RbSbO2 (space group C2/c)
functional: HSE06
theoretical least direct gap: 3.23 eV